Calculations on hexagonal nickel nitride with r²SCAN yield an a-axis lattice constant of 4.573 Å, a lattice parameter c of 4.240 Å, a theoretical density of 8.221 g/cm³, a mean nearest-neighbor separation of 1.865 Å, a shortest Ni–X distance (X in the first shell) of 1.865 Å and a maximum first-shell bond length around nickel of 1.865 Å. Experimentally, it has a = 4.622, c = 4.306 Å. Experimentally, Ni3N (hexagonal, P6322) has a density of 7.66 g/cm³. With r²SCAN, we obtain for rhombohedral Sr$_2$PtAl (R3m, #160) an a-axis lattice constant of 4.335 Å, a lattice parameter c of 25.12 Å, a theoretical density of 4.841 g/cm³ and a mean nearest-neighbor separation of 2.909 Å.